First-principles data

PBEsol with spin–orbit coupling + Landauer transport run on Ti at the Σ11 [1-10] symmetric tilt grain boundary with (113) boundary plane in fcc Ir, sitting substitutionally on Ir positions, solute excess counted as 1.17 solute atoms per nm² (remark: the same calculation in r2SCAN missed its lab check on pure metals' clean boundaries; the solute hardly binds there; the solute's site lies off the boundary plane; may not be converged) finished: segregation-induced change in GB specific resistance = 0.086 fΩ m², RA = 0.415 fΩ m², electron reflection coefficient R (mean) = 44.6 %, areal Landauer conductance = 1.075 ×10¹⁵ S/m²
LAK + Landauer transport run on O at the Σ13(431)[-111] symmetric tilt GB in bcc Mo, interstitial dopant, areal concentration 0.99×10¹⁸ m⁻² (remark: the same calculation in r2SCAN missed its lab check on pure metals' clean boundaries; may not be converged) finished: segregation-induced change in GB specific resistance = 0.009 fΩ m², RA = 0.871 fΩ m², electron reflection coefficient R (mean) = 49.8 %, areal Landauer conductance = 0.5719 ×10¹⁵ S/m²
PBEsol + Landauer transport run on Al solute at the Σ9 (114)[1-10] STGB in fcc Cu, sitting substitutionally on Cu positions, solute excess counted as 3.69 solute atoms per nm² (remark: the same calculation in r2SCAN missed its lab check on pure metals' clean boundaries; a lower structure may exist; may not be converged) finished: segregation-induced change in GB specific resistance = 0.065 fΩ m², RA = 0.182 fΩ m², electron reflection coefficient R (mean) = 17.2 %, areal Landauer conductance = 0.9407 ×10¹⁵ S/m²
LAK + Landauer transport run on Cu at the symmetric tilt GB in hcp Ru with boundary plane (11-23) and tilt axis [1-100], sitting substitutionally on Ru positions, solute excess counted as 1.21 solute atoms per nm² (remark: the same calculation in r2SCAN missed its lab check on pure metals' clean boundaries; may not be converged) finished: segregation-induced change in GB specific resistance = -0.002 fΩ m², RA = 0.655 fΩ m², electron reflection coefficient R (mean) = 53.4 %, areal Landauer conductance = 0.8153 ×10¹⁵ S/m²
r2SCAN + Landauer transport run on H-containing (111) twin boundary of NiSi (structure type MnP, H in interstitial positions), 0.88 solutes per nm² of boundary (remark: this method missed its lab check on pure metals' clean boundaries; may not be converged) finished: segregation-induced change in GB specific resistance = 0.030 fΩ m², RA = 1.58 fΩ m², electron reflection coefficient R (mean) = 49.2 %, areal Landauer conductance = 0.3111 ×10¹⁵ S/m²
LDA + Landauer transport run on Mn-decorated Σ3(111)/[1-10] coherent twin GB in fcc-Rh, sitting substitutionally on Rh positions, solute excess counted as 1.33 solute atoms per nm² (remark: the same calculation in r2SCAN missed its lab check on pure metals' clean boundaries; what a magnetic solute adds depends strongly on the functional; may not be converged) finished: segregation-induced change in GB specific resistance = 0.037 fΩ m², RA = 0.114 fΩ m², electron reflection coefficient R (mean) = 20.1 %, areal Landauer conductance = 1.759 ×10¹⁵ S/m²
PBEsol + Landauer transport run on S substituting for Al at the Σ3 (111)[1-10] symmetric tilt grain boundary in CsCl-type RuAl, 3.24 solutes per nm² of boundary (remark: the same calculation in r2SCAN missed its lab check on pure metals' clean boundaries; the functionals differ widely on the added resistance; may not be converged) finished: segregation-induced change in GB specific resistance = 0.1 fΩ m², RA = 1.60 fΩ m², electron reflection coefficient R (mean) = 68.9 %, areal Landauer conductance = 0.4313 ×10¹⁵ S/m²
PBEsol + Landauer transport run on Cu substituting for Al at the Σ3 (112)[1-10] symmetric tilt grain boundary in CsCl-type NiAl, 1.24 solutes per nm² of boundary (remark: the same calculation in r2SCAN missed its lab check on pure metals' clean boundaries; may not be converged) finished: segregation-induced change in GB specific resistance = 0.020 fΩ m², RA = 0.301 fΩ m², electron reflection coefficient R (mean) = 24.0 %, areal Landauer conductance = 0.7989 ×10¹⁵ S/m²
LAK + Landauer transport run on substitutional P on Sc sites at the Σ5 (210)[001] STGB in L1₂ Al3Sc, 0.89 solutes per nm² of boundary (remark: the same calculation in r2SCAN missed its lab check on pure metals' clean boundaries; may not be converged) finished: segregation-induced change in GB specific resistance = 0.42 fΩ m², RA = 1.98 fΩ m², electron reflection coefficient R (mean) = 53.3 %, areal Landauer conductance = 0.2685 ×10¹⁵ S/m²
LAK + Landauer transport run on phosphorus incorporated on the molybdenum sublattice at the [1-10]-axis (112) symmetric tilt grain boundary of C11b-phase MoSi2, 1.22 solutes per nm² of boundary (remark: the same calculation in r2SCAN missed its lab check on pure metals' clean boundaries; may not be converged; sensitive to the cell, as the crystal has few channels) finished: segregation-induced change in GB specific resistance = 10.5 fΩ m², RA = 26.9 fΩ m², electron reflection coefficient R (mean) = 75.8 %, areal Landauer conductance = 0.02814 ×10¹⁵ S/m²
LAK + Landauer transport run on O impurity on an interstitial site at the 35.4° Σ27 (1 -4 1)/(-11 -4 5) asymmetric boundary in bcc W, ML-potential energy ranking 1 of 88 (1 = lowest energy), solute loading 0.78 atoms per nm² (remark: the same calculation in r2SCAN missed its lab check on pure metals' clean boundaries) finished: segregation-induced change in GB specific resistance = 0.088 fΩ m², RA = 1.74 fΩ m², ⟨R⟩ for electrons impinging from the (1 -4 1) grain = 57.5 %, ⟨R⟩ for electrons impinging from the (-11 -4 5) grain = 55.8 %, areal Landauer conductance = 0.3248 ×10¹⁵ S/m²
r2SCAN + Landauer transport run on H at the asymmetric 61.9° grain boundary (1 -5 5)/(-7 -1 1) (Σ17) in fluorite CoSi2, lowest-energy configuration from the search, coverage 3.96 nm⁻² (remark: this method missed its lab check on pure metals' clean boundaries; may depend on the cell's size; may not be converged) finished: segregation-induced change in GB specific resistance = -0.26 fΩ m², RA = 2.70 fΩ m², ⟨R⟩ for electrons impinging from the (1 -5 5) grain = 68.4 %, ⟨R⟩ for electrons impinging from the (-7 -1 1) grain = 68.1 %, areal Landauer conductance = 0.2526 ×10¹⁵ S/m²
r2SCAN + Landauer transport run on Ag on the Cu site at the (101)[010] symmetric tilt grain boundary of θ-CuAl2, 4.34 solutes per nm² of boundary (remark: this method missed its lab check on pure metals' clean boundaries; a lower structure of the clean boundary exists; the solute changed the boundary's structure; may not be converged) finished: segregation-induced change in GB specific resistance = 0.162 fΩ m², RA = 0.830 fΩ m², electron reflection coefficient R (mean) = 44.8 %, areal Landauer conductance = 0.5394 ×10¹⁵ S/m²
PBEsol + Landauer transport run on S at the asymmetric 82° grain boundary (-1 3 -2)/(-1 0 1) in C54 TiSi2, lowest arrangement found, 4.97 solute atoms per nm², with a the shortest axis and c the longest (remark: the same calculation in r2SCAN missed its lab check on pure metals' clean boundaries; the solute changed the boundary's structure; a lower structure may exist) finished: segregation-induced change in GB specific resistance = 0.52 fΩ m², RA = 2.53 fΩ m², ⟨R⟩ for electrons impinging from the (-1 3 -2) grain = 61.3 %, ⟨R⟩ for electrons impinging from the (-1 0 1) grain = 62.2 %, areal Landauer conductance = 0.2436 ×10¹⁵ S/m²